First-principles data

r2SCAN meta-GGA gives Nb2Fe9Ni3P7 [P-6] (remark: the magnetic order is undecided) a highest magnetic moment on any atom of 2.38 μB, a μ_0M_s of 0.34 T and a spin polarization ratio at the Fermi energy (absolute value) of 32 %.
r2SCAN meta-GGA predicts that D019 WCo3 [P63/mmc, No. 194] has a highest magnetic moment on any atom of 1.13 μB, a μ_0M_s of 0.00 T, a spin polarization ratio at the Fermi energy (absolute value) of 0.00 % and an energy gain of the FM state over the most stable alternative spin configuration of -23.7 meV per magnetic atom.
r2SCAN meta-GGA gives Ga2 Ge1 Mn5 [P4/mmm, No. 123] a ΔHf of -0.15 eV/atom.
r2SCAN meta-GGA predicts that tetragonal triiron boride [I-4, No. 82] has a net spin moment of 1.82 Bohr magnetons per atom.